Calculated properties

## Mg6Zn5Ga [Cmmm]
r²SCAN results
CIELAB lightness: 91
a*: 9
color parameter b*: 3
chroma (C*ab): 9

## NaFeS2 [C2/m]
r²SCAN results
mean local plus induced spin moment per Fe atom: 4.03 Bohr magnetons

## Hf3Ca2S8 [C2/m]
r²SCAN results
linear pressure coefficient of Eg: -34.4 meV/GPa
calculated bandgap volume deformation potential αV: 2.05 eV
calculated derivative of the smallest direct gap with respect to ln V: 1.97 eV
bulk modulus under hydrostatic loading: 59.6 GPa

## Ti3O [P312]
r²SCAN results
N(EF): 0.52 per eV per atom

## Ir2Ti2Mg [P4/mbm]
r²SCAN results
C11: 238 GPa
C12: 169 GPa
C13: 102 GPa
C33: 357 GPa
C44: 44.5 GPa
C66: 62.8 GPa

## InRh3Ca2 [R-3m]
r²SCAN results
dNN(Rh–In): 2.68 Å
dNN(Ca–Rh): 3.13 Å

## Ba2Sr3Al5Sn [P-6m2]
r²SCAN results
ħω_p (intraband, unscreened): 2.37 eV
lowest bare plasma energy over all polarisations: 2.29 eV
position of the lowest plasmon resonance: 10.86 eV
solar-weighted absorptance of an optically thick sample: 48 %
luminous transmittance T_lum for a 10 nm thin film: 24 %
spectral width of the indefinite-permittivity range: 0.00 eV

## InAu6Hf2 [C2/m]
r²SCAN results
heat of formation: -0.46 eV/atom

## SrAu2Zn [R-3m]
r²SCAN results
spectral width of the indefinite-permittivity range: 0.00 eV
mean imaginary part of the interband dielectric function from 800 to 2500 nm: 25

## BiSc7 [Fm-3m]
r²SCAN results
imaginary dielectric function ε2 (interband only) at 3 eV: 8.6
imaginary dielectric function ε2 (interband only) at 5 eV: 5.9

## Rh7Y3P2 [Cmmm]
r²SCAN results
heat of formation: -1.03 eV/atom

## In2ZnRh4Ni [P4/mmm]
r²SCAN results
CIELAB lightness: 81
a*: 1
color parameter b*: 2
chroma (C*ab): 2